Computed values

When Nd$_2$CuGa$_3$ (114) [Imm2] is calculated with DFT (r2SCAN), the surface formation energy is 1.24 J/m^2. When lanthanum vanadate [I4$_1$/a] is calculated with hybrid DFT (HSE06), the calculated minimum direct band gap is 4.80 eV. When CoBe [Pm-3m] is calculated with DFT (r2SCAN), the current spin polarisation (positive for majority spin) is -18 %, the minimum plasma energy ħω_p over all directions is 7.27 eV, the largest principal plasma frequency is 7.27 eV, the ρ$_{0λ}$ is 4.8 10⁻¹⁶ Ω m², the best-axis ρλ product is 4.8 10⁻¹⁶ Ω m² and the ρ × λ (worst-case axis) is 4.8 10⁻¹⁶ Ω m². We ran hybrid DFT (HSE06) on Lu$_6$Y$_4$Te$_{15}$ [C2/m] and found that its calculated energy gap is 1.17 eV. When Hf$_3$Ti$_3$N$_5$ [C2/m] is calculated with DFT (r2SCAN), the compression modulus is 230 GPa. When α-PbO2-type tin dioxide is calculated with DFT (r2SCAN), the r2SCAN-calculated ε$_{inf}$ is 4.21. When SnO2 (rutile, P42/mnm) is measured, the electronic permittivity is 4 (directional average). We ran RPBE on Ni$_{15}$Zn$_{12}$Al$_2$As$_2$ (0001) [R$\bar{3}$m] (slab: large) and found that its hydrogen adsorption energy calculated with the RPBE functional is 0.45 eV, its CO adsorption energy (RPBE) is -0.45 eV and its RPBE ΔΔE_ads (H − CO) is 0.89 eV. When Co$_3$Sn$_2$S$_2$ [R$\bar{3}$m] is calculated with DFT (r2SCAN), the shear elastic modulus is 63 GPa and the E is 160 GPa. When Sc2WO6 [P21/c] is calculated with hybrid DFT (HSE06), the calculated energy gap is 4.38 eV. When Ta$_2$WAu [P4/nmm] is calculated with DFT (r2SCAN), the E$_f$ is -0.12 eV per atom. When the (210) surface of Ti6C2O [P42/mnm] is calculated with DFT (r2SCAN), the surface formation energy is 2.41 J/m^2. We ran r2SCAN+U+rVV10 on the (010) surface of MnC2H3PO6·2H2O [P21/c] and found that its ionization potential is 5.43 eV. When C15 PrPt$_2$ (111) is calculated with DFT (r2SCAN), the surface formation energy is 1.48 J/m^2. We ran DFT (r2SCAN) on Gd$_2$MgHfO$_6$ [P2$_1$/m] and found that its frequency of the lowest-lying optic mode at the zone centre is 81 cm⁻¹. When CsMgGaTe$_3$ (130) [Cmcm] is calculated with HSE06, as a correction to r2SCAN+rVV10, the ionisation potential at the HSE06 level is 4.49 eV and the E$_{vac}$ − E$_{CBM}$ (HSE06, most stable face) is 3.28 eV. When Sr$_7$PdSc$_{16}$Se$_{32}$ [P$\bar{1}$] is calculated with HSEsol, the volumetric mass density is 4.54 g/cm³ and the formation energy ΔE$_{cp}$ relative to the most competing phases is 68 meV atom⁻¹. We ran DFT (r2SCAN) on Cs$_3$C$_{14}$ [C2/m] (element: C) and found that its mean screening shift of the C 1s core level is -0.78 eV. When RbSc21Se30 [C2/m] is calculated with DFT (r2SCAN), the net magnetization is 0.00 μ_B/atom. When mercury(II) iodide nitrate [Pnma] is calculated with r2SCAN+D4, the compression modulus is 14 GPa. When NbCr$_4$N [P4/nmm] is calculated with DFT (r2SCAN), the maximum local magnetic moment is 2.60 Bohr magnetons, the magnetization is 0.00 T, the magnitude of the spin polarisation of the Fermi-level density of states is 0.00 % and the min(E$_{non}$-FM) − E$_{FM}$ is -262 meV per magnetic atom. We ran r2SCAN+rVV10 on Ti2BiO [P21/m] and found that its maximum local magnetic moment is 0.76 Bohr magnetons, its magnetization is 0.00 T, its magnitude of the spin polarisation of the Fermi-level density of states is 0.00 % and its min(E$_{non}$-FM) − E$_{FM}$ is -8 meV per magnetic atom. We ran r2SCAN+rVV10 on CsKIn$_2$Sb$_2$Te$_2$ [P$\bar{1}$] and found that its volumetric mass density is 4.80 g/cm³, its formation energy ΔE$_{cp}$ relative to the most competing phases is 44 meV atom⁻¹ and its cohesive energy E$_c$ is 2.86 eV per atom. When MgAl$_2$SnP$_4$ [Pc] is calculated with DFT (r2SCAN), the net magnetization is 0.00 μ_B/atom. When Ti$_3$SnO$_8$ [Immm] is calculated with hybrid DFT (HSE06), the net magnetization is 0.00 μ_B/atom.